{"compound": "C₁₈H₂₀O", "space_group": "P1̄", "method": "r²SCAN+rVV10", "formation energy per atom [eV per atom]": -0.08}
{"compound": "Rh6PtZn", "space_group": "C2/m", "method": "r²SCAN", "formation energy per atom [eV per atom]": -0.11}
{"compound": "Cd₂PtCa", "space_group": "Pnma", "method": "r²SCAN", "formation energy per atom [eV per atom]": -0.62}
{"compound": "Pd8Ge2Sb", "space_group": "C2/m", "method": "r²SCAN", "formation energy per atom [eV per atom]": -0.45}
{"compound": "C₁₆H₁₈CuO₁₀", "space_group": "P1̄", "method": "r²SCAN+rVV10", "formation energy per atom [eV per atom]": -0.52}
{"compound": "CsNaNp2Cl8", "space_group": "C2/m", "method": "r²SCAN+rVV10", "formation energy per atom [eV per atom]": -2.39}
{"compound": "C₅H₈LiNO₄", "space_group": "P1", "method": "r²SCAN+rVV10", "formation energy per atom [eV per atom]": -0.74}
{"compound": "Cu3Al2Se6", "space_group": "I-42d", "method": "r²SCAN", "formation energy per atom [eV per atom]": -0.49}
{"compound": "Bi₂Y₄Sb", "space_group": "I4̄2d", "method": "r²SCAN+rVV10", "formation energy per atom [eV per atom]": -1.04}
{"compound": "ThAg₂Cs₂Se₄", "space_group": "C2/m", "method": "r²SCAN+rVV10", "formation energy per atom [eV per atom]": -1.33}
{"compound": "Ag₂Cu₁₅La₂", "space_group": "R3̄m", "method": "r²SCAN", "formation energy per atom [eV per atom]": -0.07}
{"compound": "Ga₁₁AuBa", "space_group": "C2/m", "method": "r²SCAN", "formation energy per atom [eV per atom]": -0.10}